{"compound": "amorphous SiO2 with 4.1 OH per nm²", "system": "reaction O-H* + Ru(EtCp)2 → O-Ru(EtCp)* + EtCpH (Ru(EtCp)2 = bis(ethylcyclopentadienyl)ruthenium) at a full inhibitor layer of (tert-butyl)(dimethylamino)dimethylsilane (bound by SiMe2(tBu)(NMe2) + H* → SiC6H15* + C2H7N; 2.1 per nm²), 1.45 nm² cell", "method": "r²SCAN+rVV10", "remark": "an unconfirmed saddle; one patch of a glass that a learned potential made; the slab has a lower form", "Bader charge on the reacting O atom in the transition state [e]": -1.57, "Bader charge on the reacting H atom in the transition state [e]": 0.09, "Bader charge on the reacting Ru atom in the transition state [e]": 0.78, "Bader charge on the reacting C atom in the transition state [e]": -0.03}
{"compound": "a-HfO₂ (F coverage: 6.7 nm⁻²)", "system": "reaction F* + HfCl4 → Cl* + HfFCl3, supercell area 1.19 nm², p_gas = 10 Pa", "method": "transition-state theory on r²SCAN+rVV10", "remark": "this method missed its lab check on sticking probabilities; includes a rearrangement of the surface; one patch of a glass that a learned potential made; the product can fall back, so it assumes a further step that takes 1 s; the saddle may be that of another motion; the slab has a lower form", "log10 of the site-normalized net reaction rate in s⁻¹ at 150 °C, with competing channels neglected": -1.9, "log10 of the site-normalized net reaction rate in s⁻¹ at 250 °C, with competing channels neglected": 0.1, "log10 of the site-normalized net reaction rate in s⁻¹ at 350 °C, with competing channels neglected": 2.9, "log10 of the site-normalized net reaction rate in s⁻¹ at 450 °C, with competing channels neglected": 3.8}
{"compound": "TiN(111), with a full layer of O in the places of the next N, and H on one O in three", "system": "reaction Ru(C6H6)(chd) → C12H13Ru* + H* (by C-H scission; Ru(C6H6)(chd) = (benzene)(1,3-cyclohexadiene)ruthenium), 0.93 nm² cell, gas at 10 Pa", "method": "transition-state theory on r²SCAN+rVV10", "remark": "this method missed its lab check on sticking probabilities; a higher saddle may lie on the way; a structure isn't fully relaxed; other bonds change too; the product can fall back, so it assumes a further step that takes 1 s; with estimated vibrations", "log10 of the site-normalized net reaction rate in s⁻¹ at 150 °C, with competing channels neglected": -29.1, "log10 of the site-normalized net reaction rate in s⁻¹ at 250 °C, with competing channels neglected": -26.3, "log10 of the site-normalized net reaction rate in s⁻¹ at 350 °C, with competing channels neglected": -24.4, "log10 of the site-normalized net reaction rate in s⁻¹ at 450 °C, with competing channels neglected": -23.0}
{"compound": "bare copper(111)", "system": "reaction Hf(NMe2)4 → C8H23HfN4* + H* (by C-H scission; Hf(NMe2)4 = tetrakis(dimethylamido)hafnium) at a full inhibitor layer of butyltrihydroxysilane (bound by Si(nBu)(OH)3 → SiC4H11O3* + ½ H2; 5.4 per nm²), less one molecule per cell,, 1.48 nm² surface unit cell", "method": "optB88-vdW//r²SCAN+rVV10", "remark": "not checked against measurements; from a constrained structure, not a true saddle; the inhibitors move aside, over an unknown barrier; the reference layer relaxed to a lower form", "transition-state energy referenced to the reactants at infinite separation [eV]": 2.33, "energy barrier with respect to the adsorbed state [eV]": 3.13}
{"compound": "bare W(110)", "system": "reaction Hf(MeCp)2Me2 → Hf(MeCp)Me2* + MeCp* (Hf(MeCp)2Me2 = dimethylbis(methylcyclopentadienyl)hafnium) at a full inhibitor layer of acetylacetone (enol) (bound by Hacac → C5H7O2* + ½ H2; 2.7 per nm²), 1.48 nm² cell, gas at 10 Pa", "method": "transition-state theory on r²SCAN+rVV10", "remark": "not checked against measurements; from a constrained structure, not a true saddle; the inhibitors move aside, over an unknown barrier; with estimated vibrations", "log10 of the prefactor of the reaction from the adsorbed state in s⁻¹ at 250 °C": 11.3, "lg(k/s⁻¹) for the reaction starting from the adsorbed state, 250 °C": -57.4}
{"compound": "bare Ru(10-10)", "system": "reaction [C6H5N]H* + Ru(EtCp)2 → [C6H5N]Ru(EtCp)* + EtCpH (Ru(EtCp)2 = bis(ethylcyclopentadienyl)ruthenium) at a full inhibitor layer of aniline (bound by aniline → C6H6N* + ½ H2; 3.3 per nm²), 0.92 nm² cell, gas at 10 Pa", "method": "transition-state theory on r²SCAN+rVV10", "remark": "not checked against measurements; a spectator ligand has slipped on or left its metal; an unconfirmed saddle; crowded by its periodic images; r2SCAN+rVV10's magnetism here may be an artefact; the separated products may be too high; with estimated vibrations", "log10 of the site-normalized net reaction rate in s⁻¹ at 150 °C, with competing channels neglected": -26.7, "log10 of the site-normalized net reaction rate in s⁻¹ at 250 °C, with competing channels neglected": -21.8, "log10 of the site-normalized net reaction rate in s⁻¹ at 350 °C, with competing channels neglected": -18.4}